First-principles data

ωB97M-V//ωB97X-D3(BJ) run on the gas-phase dissociation RuMeF → RuF + CH3 (remark: not checked against measurements) finished: bond dissociation energy at 0 K = 2.34 eV